BaSrCa$_2$Pt (space group P4/mmm, #123) by DFT-r2SCAN → zz component of the Pt electric-field-gradient tensor in its principal axis system 3.15 ×10²¹ V/m², η$_Q$(Pt) 0.00